DFT results

Calculations on the Zr-O pair (Zr(Hf)–O(i)) in polar orthorhombic hafnium(IV) oxide [Pca21, No. 29] (charge +1, spin 1/2, about C1 symmetry, nucleus: O with 3 Hf at 2.06 to 2.15 Å, 2.54 Å from the atom with the most spin) with HSE06 (remark: this charge is never the stable one; the electron may be partly the host's own) yield a p-projected spin magnetization within the atom's PAW sphere of 0.032 electrons.